Simulation summary

With DFT-r2SCAN, we obtain for an O atom (bonded to 3 In and 1 Zn; 2.58 Å from the defect) at an O vacancy holding one H (charge +1; as H on metal; the missing O was bonded to 2 In and 2 Zn; nearest metals In at 2.0 Å, Zn at 2.2 Å, Zn at 2.2 Å, In at 2.6 Å and Zn at 3.2 Å) in amorphous InGaZnO<sub>4</sub> (remark: not checked against measurements; a learned potential made the glass; without the cell's charged background, about 0.2 eV higher per unit of positive charge; with the core hole its sign may differ) an initial-state O 1s core-level shift (CLS) from the mean O binding energy in the defect-free film of 0.39 eV and a change in the atom's initial-state O 1s binding energy on introducing the defect of 0.12 eV.